First-principles data

With r2SCAN molecular dynamics, we obtain for a PKA on the Ge sublattice of cubic Ge in #227 (bonded to 4 Ge, 144-atom cell at 0 K, kicked along [-1 -0.32 -0.49], 54° from pointing at a bonded neighbour, on a line that passes 0.6 Å from the Ge atom 4.7 Å ahead, one trajectory after a recoil of 14.3 eV) a residual Ge vacancy count of 1, a final count of defect atoms (interstitials + shifted atoms + antisites) of 1, a number of replacement atoms (excluding antisites) of 0.00 and a final distance of the primary recoil atom from its original lattice site of 4.8 angstrom.